According to r²SCAN-D4//ωB97X-D3(BJ), the gas-phase dissociative ionization e⁻ + V(OMe) → V⁺ + OCH3 + 2 e⁻ (remark: not checked against measurements) has a thermodynamic energy threshold E<sub>thr</sub> at 0 K of 10.74 eV. According to r²SCAN+rVV10, polar orthorhombic (Pca21) HfO2 with Zr on 50% of the cation sites, with the dopants filling adjacent cation planes in turn, normal to the polar phase's a axis (stress-free, Hf16Zr16O64 cell, uniform polarization reversal through the tetragonal structure) (remark: not checked against measurements) has an energy barrier for polarization reversal of 61.6 meV per formula unit, an energy difference between the reversed and initial states at fixed dopant positions of 0.0 meV per formula unit and a spontaneous polarization P<sub>s</sub> (half the switched charge along c) of 53.9 μC cm⁻². According to r²SCAN+rVV10, the band of the bend of OH bonded to Hf (mixed with the torsion of OH bonded to Si; Hf-O stretch of OH bonded to Hf; one mode per cell) at the reacting site after the step Hf-O-H* + HfCl4 → Hf-O-HfCl3* + HCl (earlier: HfCl4 binds at O-H and loses Cl as HCl, then H2O replaces the grafted group's Cl with OH, releasing HCl (three times)) on α-cristobalite SiO2(101) with 4.9 single silanols per nm² (1.6 nm² cell) (remark: the product may have lower forms) has a share of the assigned vibration in the band of 58 %. According to optB88-vdW//r²SCAN+rVV10, the reaction [C4H8O]H* + HfCl4 → [C4H8O]HfCl3* + HCl at a full inhibitor layer of butanal (bound by butanal + H* → C4H9O*; 3.0 per nm²) on hydroxylated m-ZrO<sub>2</sub>(-111) with 4.5 bridging OH/nm² (cell footprint 1.33 nm²) (remark: not checked against measurements; the separated products may be too high) has a reaction energy between isolated reactants and isolated products of -1.31 eV. According to DFT-PBEsol, non-crystalline Co<sub>35</sub>Al<sub>65</sub> (prepared by the melt-quenching technique) (remark: a learned potential made the glass) has a DOS at the Fermi level of 0.50 states/(eV atom). At the PW6B95-D3(BJ)//ωB97X-D3(BJ) level, the gas-phase ligand exchange MoOF4 + AlH(CH3)2 → MoH(O)F3 + Al(CH3)2F (remark: not checked against measurements) shows a heat of reaction ΔH at 298 K of -85.0 kJ/mol. According to LAK on r²SCAN geometries, an In atom (neighbours O at 2.07, 2.08, 2.11, 2.16 and 2.16 Å; nearest metal Zn at 3.03 Å; 4.54 Å from the defect) at interstitial H (charge 0; as H on metal; nearest metals Zn at 1.7 Å, Zn at 1.8 Å, Zn at 2.9 Å, In at 3.1 Å and Zn at 3.2 Å) in amorphous In-Zn mixed oxide with a molar In-to-Zn ratio of 1:2 (remark: a learned potential made the glass; the isotropic part lacks core polarization; this form is never the stable one in HSE06) has an isotropic hyperfine interaction with the indium-115 nucleus of -39.3 MHz, a ¹¹⁵In hyperfine coupling tensor principal component (smallest in magnitude) of -36.6 MHz, a middle eigenvalue of the In-115 hyperfine matrix (ordered by magnitude) of -39.4 MHz and a principal value of A(¹¹⁵In) with the largest magnitude of -41.8 MHz. At the HSE06 on r²SCAN+rVV10 geometries level, polar orthorhombic (Pca21) HfO<sub>2</sub> with Ba on 3.12% of the cation sites and compensating vacancies on 1.56% of the O sites ((111) film, ε<sub>xx</sub> = ε<sub>yy</sub> = +3%, single SQS cell (Hf<sub>31</sub>BaO<sub>63</sub>), lowest unconstrained switching pathway found, 32 f.u. switched) shows a calculated bandgap (at the transition state) of 5.78 eV. According to HSE06 on r²SCAN+rVV10 geometries, ZrO<sub>2</sub>:Ce (Pca2₁, Ce on 25% of cation sites) (cell relaxed to zero stress, single Zr<sub>24</sub>Ce<sub>8</sub>O<sub>64</sub> SQS, all units switched together via the tetragonal structure) (remark: the polar phase is strongly distorted) has a calculated bandgap (at the transition state) of 3.83 eV. According to r²SCAN on HSE06 geometries, P on O's site in beta-Ga2O3 (space group C2/m) (charge +2, spin 1/2, on the O site with 3 Ga at a mean 1.91 Å, about C1 symmetry, nucleus: O with 3 Ga at 1.82 to 1.92 Å, 3.07 Å from the atom with the most spin) (remark: this charge is never the stable one) has a ¹⁷O NQCC of 6.46 MHz and a Voronoi spin population of the atom of 0.034 electrons. According to DFT-PBEsol, wurtzite Al0.67Sc0.33N with Y on 8.33% of the cation sites ((0001) film at +1% biaxial strain, one quasi-random Al28Sc16Y4N48 cell, single domain) (remark: not checked against measurements) has an elastic constant C<sub>11</sub> of 261 GPa, an elastic constant C<sub>12</sub> of 145 GPa, an elastic constant C<sub>13</sub> of 130 GPa, an elastic constant C<sub>33</sub> of 151 GPa and an elastic constant C<sub>44</sub> of 100 GPa. According to DFT-r2SCAN, amorphous In<sub>2</sub>O<sub>3</sub> containing an O_i defect (at a site where it rests at charge 0 as a peroxide ion, with O bonded to In at 2.24 Å, In at 2.37 Å, In at 2.47 Å, and O bonded to In at 2.28 Å, In at 2.29 Å, In at 2.31 Å, Fermi level at the conduction band minimum, against ½O2) (remark: a learned potential made the glass; not checked against measurements, and a related check on crystals missed; a single hole may be bound too weakly; one site in one model) has a formation energy of the defect in the -1 charge state of 0.25 eV.